Computed values

Crystal, Space group, System, Method, Electron band mass [m0]
Ga2 In1 O6 Sc1, "R3, rhombohedral", +0.75% isotropic strain within the (0001) plane, DFT (r2SCAN), 0.30
Al2 Ga1 N4 Y1, "P3m1, trigonal", using the ScGaAl2N4 cell parameters, WC, 0.25